[r2SCAN] amorphous multicomponent oxide with In, Ga and Zn cations in a mole ratio of 1:1:2, Ga atom (bonded to 4 O; 3.80 Å from the defect) at an O vacancy holding one H (charge -1; as H on metal; the missing O was bonded to 2 Ga and 1 Zn; nearest metals Ga at 1.5 Å, Ga at 1.7 Å, Zn at 2.1 Å, Zn at 3.2 Å and Zn at 3.4 Å) (remark: such values missed their lab check; a learned potential made the glass; metals trap two of the electrons, and in HSE06 such forms are almost never as stable as charge +1): ⁷¹Ga NMR quadrupolar coupling parameter C_Q = -8.7 MHz, electric field gradient asymmetry parameter = 0.75
[HISS] cassiterite (tin dioxide), zinc on the tin site, net spin 3 μB at charge +1 and 2 μB at charge 0 (remark: the same atoms are lower as another defect; such values missed their lab check): ΔE_rel at q = +1, initial geometry q = 0 = 1.35 eV, Huang–Rhys factor in charge state +1, starting from the geometry of charge state 0 = 45, effective phonon energy at charge +1, +1/0 configuration coordinate = 26 meV, ΔE_rel at q = 0, initial geometry q = +1 = 1.38 eV, Huang–Rhys factor in charge state 0, starting from the geometry of charge state +1 = 42, effective phonon energy at charge 0, +1/0 configuration coordinate = 29 meV
[PBEsol on HSE06 geometries] ordered Hf₀.₅Zr₀.₅O₂ [Pc, No. 7], fluorine–lanthanum defect pair (F_{O}–La_{Zr}), polar orthorhombic phase, Hf and Zr in alternate (001) planes, charge +1, spin 1/2, on the O site with 2 Hf and 1 Zr at a mean 2.11 Å, about C1 symmetry (remark: a lower, rearranged state exists): total spin population on the F atoms = 0.00 electrons, total spin population on the Hf atoms = 0.00 electrons, total spin population on the La atoms = 0.04 electrons, total spin population on the O atoms = 0.98 electrons, total spin population on the Zr atoms = -0.01 electrons
[r²SCAN ΔSCF on r²SCAN+rVV10 geometries] amorphous HfO₂ surface with OH at an areal density of 6.7 nm⁻², Cl atom (bonded to Sn; accepting an H bond from O; one of 3 alike) of intact adsorbed SnCl4, coverage 0.84 per nm² (remark: its lab check passed, but had no case like this; one small patch, and a learned potential made the glass): EB(Cl 2p3/2) (adsorbate-free surface E_vac = 0, calibrated to one experimental line) = 203.17 eV
[harmonic transition-state theory on optB88-vdW//rev-vdW-DF2] reaction Al(C2H5)(Cp)* → Al(C2H5)* + (Cp)* on Al/Cu-terminated η2-CuAl(001) (axes b < c < a) (remark: the same calculation in rev-vdW-DF2 missed its lab check on barriers): log10(k1/s⁻¹), forward step, T = 200 °C = 12.3, log10(k1/s⁻¹), forward step, T = 300 °C = 12.3, log10(k1/s⁻¹), forward step, T = 400 °C = 12.3, 300 °C reverse rate constant per site at unit coverages, log10(k/s⁻¹) = 8.0
[PBEsol ΔSCF on r²SCAN+rVV10 geometries] Si(110), with one H on each top Si atom, O atom (bonded to Ru; one of 2 alike) of intact adsorbed RuO4, coverage 0.80 per nm² (remark: its lab check passed, but had no case like this; at best metastable, as a reacted form is lower; a bond of the surface opens; less sure, as electrons probably drifted into a level that the hole pulls down): EB(O 1s) (adsorbate-free surface E_vac = 0, calibrated to one experimental line) = 535.19 eV
[r²SCAN+rVV10] a free-standing (0001) film of 10 cation layers cut from wurtzite (P63mc) ZnO, 2×2 cell, with 2 × (F⁻ added on the positive face and H⁺ added on the negative face) per 36 Å² cell (remark: the same calculation in HSE06 missed its lab check; sensitive to the arrangement of H; the k-mesh can miss a band edge): ionization energy from the bulk VBM at the positive polar surface = 7.14 eV, ionization energy from the bulk VBM at the negative polar surface = 4.66 eV
[HSE06] 4H-silicon carbide, arsenic–vacancy defect pair (As_{Si}–Va_{Si}), on the hexagonal site of Si and the quasi-cubic site of Si, net spin 3 μB at charge 0 and 2 μB at charge -1, in a metastable form at charge -1 (remark: the same atoms are lower as another defect; the spin is unsure): ΔQ (0/-1) = 0.81 amu^½ Å, maximum atomic displacement between charge states 0 and -1 = 0.08 Å
[r2SCAN] scandium nitride (ScN) [Fm-3m, No. 225], cleavage fracture on (211) planes, cut between atomic planes 0.92 Å apart, with Sc and N outermost on both sides: maximum local magnetic moment at a rigid opening of 1.9 Å = 0.30 Bohr magnetons, maximum local magnetic moment at a rigid opening of 2.6 Å = 0.50 Bohr magnetons, maximum local magnetic moment at a rigid opening of 3.6 Å = 0.58 Bohr magnetons, maximum local magnetic moment at large rigid separation = 0.76 Bohr magnetons
[HSE06 ΔSCF] slab of Al₀.₂₅Ga₀.₇₅N with Si₃N₄-covered polar faces, Si atom (bonded to 3 N at 1.71 to 1.79 Å and 1 Se at 2.27 Å; bonded to the added Se; 2.1 Å into the amorphous Si3N4 from the interface at the metal face (0001) of Al0.25Ga0.75N) at an N dangling bond (backed by two Si and one Al) with Se in place of the N (charge 0; 1.4 Å into the amorphous Si3N4 from the interface at the metal face (0001) of Al0.25Ga0.75N) in a stack (remark: atoms' shifts narrowly missed their lab check; one small model of the interface; the frozen core made Si's shifts 12% too large in test molecules): Si 2p binding energy shift relative to the average inside the defect-free amorphous Si₃N₄ = -0.24 eV
[optB88-vdW//rev-vdW-DF2] reaction SiCl* + H* → HCl* + Si* on Si-terminated tetragonal WSi2(112) precovered with 14.5 O per nm², 1.24 nm² cell (remark: the same calculation in rev-vdW-DF2 missed its lab check on clean surfaces' barriers; the layer has a lower arrangement that the search missed; the barrier may be too high, as the path starts above the reactants' lowest state; the surface itself rearranges; the layer rearranges into a higher form than its reference, and a lower one may exist; may include a further rebuilding of the surface; the clean surface was searched harder than the layer): transition-state energy relative to that on the clean surface, both referenced to the gas phase = 1.74 eV
[r2SCAN] amorphous multicomponent oxide with In, Ga and Zn cations in a mole ratio of 2:1:3, 12 Ga atoms, defect-free, quenched sample 7 (remark: such values missed their lab check; a learned potential made the glass): mean absolute C_Q(⁷¹Ga) (all sites) = 16.0 MHz, mean absolute ⁷¹Ga quadrupolar coupling constant C_Q over the 11 sites coordinated by 4 O atoms = 15.7 MHz
[r2SCAN] amorphous multicomponent oxide with In, Ga and Zn cations in a mole ratio of 2:3:1, Ga atom (bonded to 4 O at 1.84 to 1.90 Å), defect-free, quenched sample 4 (remark: such values missed their lab check; a learned potential made the glass): ⁷¹Ga NMR quadrupolar coupling parameter C_Q = 12.3 MHz, electric field gradient asymmetry parameter = 0.35
[r2SCAN] IrO2 [P42/mnm], (110) surface, rutile-type structure, 15.9 Å slab, relaxed in the 1×1 cell, cut between atomic planes 0.74 Å apart, with O outermost on both sides, for the Ir atom 1.17 Å below the outermost atom (remark: may be of another magnetic state): outward displacement from the ideal bulk position = 0.03 Å, magnitude of the lateral shift from the unrelaxed bulk position = 0.00 Å, Bader charge = 1.90 e, nearest Ir–O separation = 1.962 Å
[rev-vdW-DF2] outward diffusion of O at the stepped Ir(211) surface, the most weakly bound atom of an adsorbed layer of 5.5 O atoms/nm² (4 per cell), with the others left on the surface, from its most stable site 2.15 to 4.3 Å deep to that up to 2.15 Å deep (remark: not checked against measurements): effective barrier for the overall process, ZPE not included = 2.02 eV, change in the energy barrier on including zero-point energy = -0.04 eV, rate prefactor ν at 300 °C = 1e+13 s⁻¹
[HSE06-D3(BJ)//r²SCAN+rVV10 with a ωB97M-V cluster correction] OH-functionalized amorphous SiO₂ (4.1 groups/nm²), reaction O-H* + O-BF2* → (O)2BF* + HF (later ligand exchange; following O-H* + BF3 → O-BF2* + HF; the grafted B is bonded to one O and one OH of the surface), 1.45 nm² cell (remark: not checked against measurements; one patch of a glass that a learned potential made): energy of the separated products relative to the initial state = 0.79 eV, reaction energy to the adsorbed products, before desorption = 0.47 eV, energy of desorption of the volatile reaction product = 0.32 eV
[harmonic transition-state theory on optB88-vdW//rev-vdW-DF2] the reaction NH3* → NH2* + H* on Mo(321) precovered with 7.2 Br per nm², 1.11 nm² cell (remark: the same calculation in rev-vdW-DF2 missed its lab check on clean surfaces' barriers): log10(k1/s⁻¹), forward step, T = 200 °C = 4.2, log10(k1/s⁻¹), forward step, T = 300 °C = 5.7, log10(k1/s⁻¹), forward step, T = 400 °C = 6.7, 300 °C reverse rate constant per site at unit coverages, log10(k/s⁻¹) = -2.4
[r²SCAN+rVV10] amorphous SiOCN containing 11 atomic percent hydrogen (modeled as Si₄₀O₄₀N₁₈C₁₀H₁₄), reaction Si-C + HCl → Si-Cl + H-C of one molecule with one Si-C bond, at one 1.88 Å bond picked as typical, with the attacked Si bonded to 2 O, 1 N and 1 C, and the leaving C to 4 Si at angles of 105°, 111° and 122° to the bond (remark: this method missed its lab check on reaction energies; the glass is a bond-switching model): ΔE_rxn (vs. free molecule + empty glass, negative = favourable) = 0.50 eV
[ωB97X-D3(BJ)] the transition state of the gas-phase ligand exchange PtCl2(CO)2 + GeH4 → PtHCl(CO)2 + GeH3Cl, singlet path, step 2 of 2: d(Ge–Cl) for the bond formed by the reaction = 2.43 Å, Ge-Cl MBO (bond formed on reaction) = 0.66
[HSE06] an O vacancy near the interface of amorphous Al2O3 on ZnO(11-20), 1.7 Å into the amorphous Al2O3 from interface 1, at a site bonded to 3 Al (remark: one site in one model): total spin magnetization in charge state +1 = 1 Bohr magnetons, shortest Al–Al internuclear distance across the vacancy with defect charge q = +1 = 3.29 Å, maximum on-site spin moment from Hirshfeld partitioning, on Al, charge state +1 = 0.38 Bohr magnetons
[LDA on r²SCAN+rVV10 geometries] ferroelectric o-phase (Pca21) Hf₀.₅Zr₀.₅O₂ (001) layer between two grounded O-terminated RuO₂ (100) contacts, 8 cation planes thick, ordered alloy, rutile RuO2 strained to fit the film, abrupt single-domain model, polarization counted from cubic fluorite, with 1/2 O removed for each outermost cation at its top interface, polarized away from the top interface (remark: the same calculation in HSE06 missed its lab check; sensitive to spin): electron Schottky barrier height with polarization pointing away from the interface = 1.79 eV, Φn (P pointing toward the interface) = 1.42 eV, φBp at the interface where P points from the electrode into the film = 2.19 eV, hole injection barrier at the electrode to which the polarization points = 2.55 eV
[TASK on r²SCAN geometries] InAlP₂:Cd (P-4m2, [Cd] = 3.4×10²⁰ cm⁻³, 3.12% of Al sites), ordered alloy, periodic array of neutral dopants, at the undoped r2SCAN lattice, no spin-orbit coupling (remark: not checked against measurements): valence band maximum relative to the Fermi level = 0.131 eV, conduction band edge energy measured from the Fermi level = 2.667 eV
[LAK ΔSCF on r²SCAN geometries] amorphous multicomponent oxide with In, Ga and Zn cations in a mole ratio of 3:1:2, In atom (neighbours O at 2.08, 2.13, 2.21, 2.30 and 2.30 Å; H at 2.09 Å; nearest metal Zn at 3.16 Å; 2.07 Å from the defect) at an O vacancy holding two H (charge 0; as two H on metals; the missing O was bonded to 4 In; nearest metals In at 2.1 Å, In at 2.2 Å, In at 2.5 Å, In at 2.5 Å and Ga at 3.6 Å) (remark: not checked against measurements; a learned potential made the glass): In 3d chemical shift in binding energy, referenced to the average of all In sites in the defect-free film = 0.45 eV
[r²SCAN on r²SCAN+rVV10 geometries] bare Pd(111) slab, Mo atom (in C5MoO5; bonded to 4 C and O, and to 2 Pd of the surface) of reacted Mo(CO)6 (split into C5MoO5 (on Pd) and CO (on Pd)), coverage 0.95 per nm² (remark: other products may be lower): initial-state Bader charge of Mo (no core hole) = 1.41 e, QTAIM charge of Mo in the presence of the core hole, including the hole's charge = 1.02 e, ΔN_Bader of the adsorbate (core-hole state minus ground state, overestimates charge transfer) = 1.04